Compound & Case & Method & Remark & Result \\
\hline
the 180° domain wall on (10-10) in wurtzite CuBr & the zigzag inversion boundary IDB*, at -3% biaxial strain across the polar axis & r2SCAN & not checked against measurements; the functionals may have ended in unlike forms of the wall; a lower form on the path isn't counted & wall energy -47.1 mJ/m² \\
180° DW on (010) in o-Hf$_{0.857}$Y$_{0.071}$Nb$_{0.071}$O$_2$ (Pca21) & tetragonal pattern in antiphase across the wall, in-register polar layers, local Pbca (space group 61) arrangement, 168-site random-alloy model, one configuration only & PBEsol on r²SCAN+rVV10 geometries & not checked against measurements & wall energy -37 mJ/m²; mean barrier for the wall to move one step, held flat (with oxygen crossing the cation plane) 265 mJ/m² \\
180° DW on (010) in o-Hf$_{0.833}$Y$_{0.083}$Nb$_{0.083}$O$_2$ (Pca21) & tetragonal distortion pattern preserved across the wall, polar layers aligned, single random configuration of 216 sites & r²SCAN+rVV10 & not checked against measurements; a lower form on the path isn't counted & wall energy 366 mJ/m²; mean barrier for the wall to move one step, held flat (with oxygen staying in its cation tetrahedron) 92 mJ/m² \\
180° DW on (010) in o-Hf$_{0.911}$Si$_{0.089}$O$_2$ (Pca21) & tetragonal pattern in antiphase across the wall, in-register polar layers, local Pbca (space group 61) arrangement, 168-site random-alloy model, one configuration only & HSE06 on r²SCAN+rVV10 geometries & not checked against measurements & wall energy 40 mJ/m² \\
180° DW on (100) in o-Hf$_{0.5}$Zr$_{0.5}$O$_2$ (Pca21) & with the tetragonal pattern kept and the polar layers shifted by half a cell, cations ordered in planes that alternate along c & r2SCAN & not checked against measurements; the functionals may have ended in unlike forms of the wall & wall energy 374.8 mJ/m² \\
the 180° domain wall on (010) in polar orthorhombic (Pca21) HfO2 & with the tetragonal pattern reversed and the polar layers in register, which is locally Pbca, strained across the polar axis by 0% along a and +1.5% along b & HSE06 on r²SCAN+rVV10 geometries & not checked against measurements & wall energy -6.6 mJ/m² \\